Calculations on an N atom (bonded to 1 Al at 1.90 Å and 3 Ga at 1.95 to 1.96 Å; 6.1 Å into the Al0.25Ga0.75N from the interface at the N face (000-1) of Al0.25Ga0.75N) in a stack of Al₂O₃ layer on the (0001) surface of Al₀.₂₅Ga₀.₇₅N with HSE06 ΔSCF (remark: atoms' shifts narrowly missed their lab check; one small model of the interface; the glass has partly ordered) yield a core-level N 1s binding-energy shift (relative to the mean line inside the Al0.25Ga0.75N) of 0.00 eV.